Calculated properties

amorphous InGaZnO4, O atom (neighbours Ga at 1.86 Å (which has 4 O), Zn at 2.02 Å (4 O), In at 2.19 Å (5 O), In at 2.26 Å (6 O); 2.57 Å from the defect) at an O vacancy (charge 0; the missing O was bonded to 2 In, 1 Ga and 1 Zn; nearest metals In at 2.1 Å, Zn at 2.2 Å, In at 2.3 Å, Ga at 2.4 Å and Zn at 3.3 Å) by r2SCAN with a full core hole (remark: such values missed their lab check; a learned potential made the glass) => shift of the onset of the O K-edge absorption (relative to the same atom without the defect) -0.22 eV, shift of the centroid of the O K-edge absorption (relative to the same atom without the defect) 0.01 eV